Within rev-vdW-DF2, CH₂N adsorbed on the (100) facet of RuAl with Al as the terminating layer is found to have a net Bader charge on the adsorbate of -1.00 e, a work function change on adsorption (one adsorbate per 1.07 nm²) of -0.16 eV and a highest harmonic wavenumber of the adsorbate of 2984 cm-1. An O atom (neighbours Ga at 1.82 Å (which has 4 O), In at 2.14 Å (4 O), In at 2.19 Å (6 O); 2.94 Å from the defect) at an O vacancy holding two H (charge 0; as two H on metals; the missing O was bonded to 2 In and 2 Zn; nearest metals In at 2.0 Å, Zn at 2.2 Å, In at 2.3 Å, Zn at 2.5 Å and Zn at 3.5 Å) in amorphous InGaZnO4 of low density (5.53 g/cm³) was studied in r²SCAN (remark: such values missed their lab check; a learned potential made the glass), where its quadrupole coupling C_Q of ¹⁷O equals 5.72 MHz and its field-gradient asymmetry η equals 0.43. the reaction RhCp(CO)2* → RhCp(CO)* + CO* on Si-terminated MnP-type RhSi(011) (axes b < a < c) was studied in harmonic transition-state theory on RPBE//rev-vdW-DF2 (remark: the barrier may be too low, as DFT didn't follow the whole path), where its log10 of the forward rate constant in s⁻¹ (200 °C) equals 8.4, its log10 of the forward rate constant in s⁻¹ (300 °C) equals 9.2, its log10 of the forward rate constant in s⁻¹ (400 °C) equals 9.8, its log10 of the backward rate constant in s⁻¹ (300 °C, per site at unit coverages) equals 3.0 and its log10 of the reaction probability per collision from the gas (300 °C) equals -5.6. Within r²SCAN+rVV10, t-phase Hf₀.₅Zr₀.₅O₂ (space group P42/nmc) with 6.25 cation% Al and 3.12 cation% W (zero external stress, random alloy modelled by one Zr₁₅Hf₁₄Al₂WO₆₄ SQS) (remark: the tetragonal cell is distorted, and is tetragonal only on average) is found to have a mean Bader charge of Al of 2.59 e, a mean Bader charge of Hf of 2.74 e, a mean Bader charge of Zr of 2.69 e, a mean Bader charge of W of 3.15 e and a mean Bader charge of O of -1.36 e. A Ga substitutional on Si in 4H-SiC (4H polytype, charge 0, spin 1/2, on the hexagonal site of Si, about C1 symmetry, nucleus: Ga with 4 C at 1.98 to 2.06 Å, part of the defect, 2.06 Å from the atom with the most spin) was studied in HSE06 (remark: the isotropic part lacks core polarization), where its isotropic ⁶⁹Ga hyperfine coupling a equals -127 MHz and its axial ⁶⁹Ga hyperfine coupling b (A∥ = a + 2b) equals 24.8 MHz. Within PBE0-D3(BJ)/SMD//B3LYP-D4 with no outer waters, the aqueous equilibrium [Ni(H2O)6]²⁺ + HPO4²⁻ ⇌ [Ni(HPO4)(H2O)5] + H2O (ligand, in any protonation state: phosphate) (remark: the same calculation in ωB97M-V/SMD missed its lab check; the method's mean absolute error on like measurements is 8.8 log units) is found to have a log10 of the binding constant at 25 °C of 15.1. the gas-phase ion-pair formation e⁻ + i-Si4H10 → Si(SiH3)3⁺ + H⁻ + e⁻ was studied in PBE0-D3(BJ)//ωB97X-D3(BJ) (remark: not checked against measurements), where its thermochemical threshold energy at 0 K equals 10.11 eV. Within r²SCAN ΔSCF on r²SCAN+rVV10 geometries, a Hf atom (in Cl2Hf; bonded to 2 Cl, and to 2 O of the surface) of the adsorbed product of the step O-H* + O-HfCl3* → (O)2HfCl2* + HCl (earlier: HfCl4 binds at O-H and loses Cl as HCl) on a-SiO₂ with OH coverage of 4.1 nm⁻² (at a coverage of 0.69/nm²) (remark: not checked against measurements; one small patch, and a learned potential made the glass; the surface is metastable, as it has a lower form; the product may have lower forms; less sure for a transition metal in a compound) is found to have a core-level Hf 4f7/2 binding-energy shift (relative to Hf bonded to 4 Cl in gaseous HfCl4) of -0.95 eV, an initial-state part of the Hf 4f7/2 shift (relative to Hf bonded to 4 Cl in gaseous HfCl4) of -0.53 eV and a final-state (screening) part of the Hf 4f7/2 shift (relative to Hf bonded to 4 Cl in gaseous HfCl4) of -0.42 eV.